{"compound": "MoP2Se2", "space_group": "P63/mmc", "method": "HSE06", "calculated energy gap [eV]": 1.13}
{"compound": "YTiNbO6", "space_group": "Cm", "method": "HSE06", "calculated energy gap [eV]": 5.09}
{"compound": "cesium arsenate (Cs3AsO4)", "space_group": "Imm2, no. 44", "method": "HSE06", "calculated energy gap [eV]": 5.02}
{"compound": "bismuth oxide (Bi2O3)", "space_group": "P-3m1, no. 164", "method": "DD-r2SCANH with spin-orbit coupling", "calculated energy gap [eV]": 1.85, "experiment": "Bi2O3 (α, monoclinic, P21/c): band gap 2.85 eV"}
{"compound": "actinium oxybromide (AcOBr)", "space_group": "P4/nmm, no. 129", "method": "r2SCAN", "calculated energy gap [eV]": 4.73}
{"compound": "CaCd2Sb2", "space_group": "P-3m1, no. 164", "method": "HSE06", "calculated energy gap [eV]": 0.76}
{"compound": "KMnTe2", "space_group": "I-4m2, no. 119", "method": "r2SCAN", "calculated energy gap [eV]": 0.00}
{"compound": "SnO", "space_group": "Pbca", "method": "HSE06", "calculated energy gap [eV]": 1.84, "experiment": "SnO (P4/nmm): band gap 0.7 eV (indirect, approximate)"}